Sb2SeTe2, sheet, +1.5% uniaxial strain along a shortest lattice vector, other dimensions held
functional: WC
remark: doubtful
EA: 4.2 eV

monoclinic sodium azide, at 6 GPa
functional: rev-vdW-DF2
remark: doubtful
electron band mass: 2.09 m_e

Ti2TaAl3 (space group Pmmm), +3% biaxial strain in the (100) plane
functional: SevenNet-0 (machine-learned potential)
average volume per atom: 17 Å^3/atom

WMoS3Se (space group P3m1), at 3 GPa
functional: GFN1-xTB (tight binding)
average volume per atom: 17 Å^3/atom

stannic oxide (space group Fd-3m)
functional: r2SCAN
calculated electronic band gap: 2.5 eV
measured: SnO2 (P42/mnm): band gap = 3.5 eV (n-type electrode)

MgCrVO5 (space group C2/c)
functional: PBE+U
average volume per atom: 11 Å^3/atom

Co7Ni (space group Pmm2), +0.75% biaxial strain parallel to (001)
functional: r2SCAN
calculated electronic band gap: 0.0 eV

titanium monophosphide (space group Fm-3m), initially in the B1 phase
functional: MACE-MPA-0 (machine-learned potential)
average volume per atom: 15 Å^3/atom

AlBSb2 (space group Amm2)
functional: PBE+D3(BJ)
enthalpy of formation: 0.7 eV/atom

SrInSi2 (space group P4/mmm), at 0.5 GPa
functional: PET-OMat-S (machine-learned potential)
average volume per atom: 23 Å^3/atom

ordered PtS1.5Se0.5 (space group P3m1)
functional: HSE06@PBE
calculated electronic band gap: 1.0 eV

ordered Ge0.2Si0.8C (space group I-4m2), +2.4% biaxial strain parallel to (001)
functional: PET-OMat-S (machine-learned potential)
strain-induced change in total energy: 14.52 meV per atom
avg. in-plane stress (+ = tension): 8.797 GPa

Ho3Co3Ge4 (space group I-43d)
functional: PBE
enthalpy of formation: -0.5 eV/atom

Mo6C5 (space group C2/m), -0.8% biaxial strain parallel to (001)
functional: LAK
average volume per atom: 12 Å^3/atom

thortveitite-type manganous pyrophosphate, -1% biaxial strain parallel to (100)
functional: LDA
maximum site-projected spin moment: 4.361 μB
strain-induced change in total energy: 1.597 meV per atom
avg. in-plane stress (+ = tension): -2.112 GPa

Zn6S5Se (space group P3m1)
functional: PBEsol
enthalpy of formation: -0.8 eV/atom

ordered Sn0.1Si0.4Ge0.5 (space group Cm), +1.2% biaxial strain parallel to (010)
functional: PET-OMat-S (machine-learned potential)
strain-induced change in total energy: 3.038 meV per atom
avg. in-plane stress (+ = tension): 1.708 GPa

CoNi7Si4 (space group P-3m1), at 20 GPa
functional: GFN1-xTB (tight binding)
average volume per atom: 10 Å^3/atom

ordered CdTe0.75Se0.25 (space group P-43m), constrained to the Hg4Te3Se lattice
functional: r2SCAN
mean distance to the closest neighbouring atom: 2.759 Å
average of the 4 shortest interatomic distances from the Cd site: 2.809 Å

wurtzite magnesia (space group P6_3mc), +1.5% biaxial strain parallel to (0001)
functional: HSE03
calculated electronic band gap: 4.6 eV
measured: unstrained MgO (Fm-3m): band gap = 8.0 eV (probably optical gap)

Bi2Mn2O3Se2 (space group I4/mmm), ε = +3% along [100], all other strain components zero
functional: PET-OMat-S (machine-learned potential)
remark: not the ground state
strain-induced change in total energy: 6.853 meV per atom
uniaxial normal stress (compression negative): 3.869 GPa

La3AlO6 (space group R32)
functional: SevenNet-l3i5 (machine-learned potential)
remark: without LO-TO splitting
highest phonon wavenumber at q = 0 (without LO–TO splitting): 583 cm-1

SnGe3Se3Te (space group Pm), strained +1.8% in shear between [100] and [010]
functional: PBE
remark: doubtful: the gap is so narrow that the bands may be inverted
mh* (harmonic average over directions): 0.245 m_e

gamma-Si3N4 (space group Fd-3m)
functional: PBE+D3
energy per atom referenced to the P63/m structure: 89.33 meV per atom